First-principles data

compound; space group; system; method; unit-cell edge length a [Å]; unit-cell parameter b [Å]; length of lattice vector c [Å]; calculated density [g/cm^3]; average nearest-neighbor distance [Å]; minimum first-shell distance around Pt [Å]
VReIrPt; Pmm2; (001) biaxial strain, ε = -4.5%; DFT (PBE); 2.602; 4.199; 4.981; 19.05; 2.602; 2.602